Simulation summary

crystal & symmetry & system & theory & remark & isotropic component of the ⁹¹Zr hyperfine tensor [MHz] \\
\hline
monoclinic ZrO$_{2}$ & P2$_{1}$/c, monoclinic & oxygen–niobium defect pair (O$_\text{i}$–Nb$_\text{Zr}$), charge 0, spin 1/2, about C1 symmetry, nucleus: Zr with 8 O at 2.05 to 2.38 Å, 2.19 Å from the atom with the most spin & DD-PBE0 on HSE06 geometries & this charge is never the stable one; the isotropic part is numerically unsure by about 3 MHz; the isotropic part lacks core polarization & 11.6 \\
ordered Hf$_{0.5}$Zr$_{0.5}$O$_{2}$ & Pc, monoclinic & strontium–fluorine defect pair (Sr$_\text{Hf}$–F$_\text{O}$), polar orthorhombic phase, Hf and Zr in alternate (001) planes, charge 0, spin 1/2, on the O site with 2 Hf and 1 Zr at a mean 2.11 Å, about C1 symmetry, nucleus: Zr with 7 O at 2.06 to 2.21 Å, 3.18 Å from the atom with the most spin & hybrid DFT (HSE06) & this charge is never the stable one; the defect's images may have set the spin's place; the isotropic part is numerically unsure by about 3 MHz; the isotropic part lacks core polarization & 6.27 \\